First-principles data

gas-phase reaction BiH2(iPr) → BiH3 + propene by transition-state theory on r2SCAN-D4//ωB97M-V (remark: not checked against measurements) => log10 of the first-order rate coefficient at the high-pressure limit, in s⁻¹, at 200 °C -7.5, log10 of the first-order rate coefficient at the high-pressure limit, in s⁻¹, at 300 °C -3.8, log10 of the first-order rate coefficient at the high-pressure limit, in s⁻¹, at 400 °C -1.2
the gas-phase reaction Sn(NMe2)4 → SnH(NMe2)3 + MeN=CH2 by transition-state theory on PBE0-D3(BJ) (remark: not checked against measurements) => log10 of the first-order rate coefficient at the high-pressure limit, in s⁻¹, at 200 °C -11.1, log10 of the first-order rate coefficient at the high-pressure limit, in s⁻¹, at 300 °C -6.7, log10 of the first-order rate coefficient at the high-pressure limit, in s⁻¹, at 400 °C -3.6